Compound, Symmetry, System, Functional, Remark, Result
TiLi4S4, I-42m, -, PET-OMAD-S (machine-learned potential), -, modulus of rigidity (Hill average) 12.23 GPa; polycrystalline Young's modulus (Hill) 31.63 GPa; elastic constant C11 58.59 GPa; elastic constant C12 12.83 GPa; elastic constant C13 16.76 GPa; elastic constant C33 29.59 GPa
SrY2H8, P4/mmm, -, PBEsol, -, modulus of rigidity (Hill average) 26.85 GPa; polycrystalline Young's modulus (Hill) 66.34 GPa; elastic constant C11 79.39 GPa; elastic constant C12 30.40 GPa; elastic constant C13 21.36 GPa; elastic constant C33 72.60 GPa
Ce2STeH2, P-3m1, -, SevenNet-l3i5 (machine-learned potential), -, modulus of rigidity (Hill average) 34.85 GPa; polycrystalline Young's modulus (Hill) 89.82 GPa; elastic constant C11 125.2 GPa; elastic constant C12 48.52 GPa; elastic constant C13 53.51 GPa; elastic constant C33 85.08 GPa
Zn4HgSeTe4, Cm, -, MACE-MPA-0 (machine-learned potential), -, modulus of rigidity (Hill average) 19.36 GPa; polycrystalline Young's modulus (Hill) 50.61 GPa; Poisson's ratio (Hill) 0.307; polycrystalline longitudinal sound velocity 3.445 km/s; transverse wave speed c_T in a polycrystalline solid 1.818 km/s; Debye temperature from elastic constants 195.2 K
SnNiRu2Si2, P4/mmm, lattice parameters set to Ru2NiGeSi2 values, SevenNet-l3i5 (machine-learned potential), "doubtful: a control may not isolate what it is meant to, or may not be quite as described", modulus of rigidity (Hill average) 52.59 GPa; polycrystalline Young's modulus (Hill) 148.4 GPa; elastic constant C11 350.2 GPa; elastic constant C12 269.6 GPa; elastic constant C13 241.4 GPa; elastic constant C33 315.4 GPa
CoCu2GeTe4, I-42m, -, PET-OMat-S (machine-learned potential), not the ground state, modulus of rigidity (Hill average) 13.82 GPa; polycrystalline Young's modulus (Hill) 36.91 GPa; elastic constant C11 51.64 GPa; elastic constant C12 33.58 GPa; elastic constant C13 30.28 GPa; elastic constant C33 45.38 GPa
NbLuN2, P63/mmc, -, PBEsol, -, modulus of rigidity (Hill average) 188.2 GPa; polycrystalline Young's modulus (Hill) 456.6 GPa; elastic constant C11 501.9 GPa; elastic constant C12 148.6 GPa; elastic constant C13 137.0 GPa; elastic constant C33 541.0 GPa
AgCo3Ru, R3m, -, PET-OMat-S (machine-learned potential), -, modulus of rigidity (Hill average) 73.86 GPa; polycrystalline Young's modulus (Hill) 194.1 GPa; elastic constant C11 328.4 GPa; elastic constant C12 136.3 GPa; elastic constant C13 91.66 GPa; elastic constant C33 281.0 GPa
GaAlB4, Immm, -, MACE-MPA-0 (machine-learned potential), -, modulus of rigidity (Hill average) 46.78 GPa; polycrystalline Young's modulus (Hill) 131.8 GPa; Poisson's ratio (Hill) 0.409; polycrystalline longitudinal sound velocity 8.427 km/s; transverse wave speed c_T in a polycrystalline solid 3.304 km/s; Debye temperature from elastic constants 535.3 K
Al4GaBP6, P3m1, lattice parameters set to GaAl4BAs6 values, PBEsol, -, modulus of rigidity (Hill average) 42.63 GPa; polycrystalline Young's modulus (Hill) 100.8 GPa; elastic constant C11 106.8 GPa; elastic constant C12 31.42 GPa; elastic constant C13 15.63 GPa
K5CsP2, P3m1, -, LDA, -, modulus of rigidity (Hill average) 8.24 GPa; polycrystalline Young's modulus (Hill) 21.68 GPa; elastic constant C11 32.12 GPa; elastic constant C12 17.72 GPa; elastic constant C13 8.90 GPa
Cd3Hf5, P4/mmm, -, PET-OMat-S (machine-learned potential), -, modulus of rigidity (Hill average) 40.60 GPa; polycrystalline Young's modulus (Hill) 104.9 GPa; elastic constant C11 158.7 GPa; elastic constant C12 36.09 GPa; elastic constant C13 67.99 GPa; elastic constant C33 101.7 GPa